First-principles data

Calculations on the 12 O atoms (those within 4 Å of the defect) at interstitial H (charge -1; as H on metal; nearest metals Zn at 1.8 Å, In at 2.0 Å, In at 2.4 Å, Ga at 2.7 Å and Ga at 2.7 Å) in melt-quenched amorphous InGaZnO₄ (quench rate 3 K/ps) with DFT-r2SCAN (remark: not checked against measurements; a learned potential made the glass; usually not the lowest form at this charge; without the cell's charged background, about 0.2 eV higher per unit of positive charge) yield a mean initial-state O 1s binding-energy shift (relative to the same atoms without the defect) of -0.17 eV.
With r2SCAN on HSE06 geometries, we obtain for Ge on Si's site next to interstitial O in α-quartz SiO2 (P3221) (charge +1, spin 1/2, about C1 symmetry) a net spin on all the Ge atoms of 0.00 electrons, a net spin on all the O atoms of 1.01 electrons and a net spin on all the Si atoms of 0.00 electrons.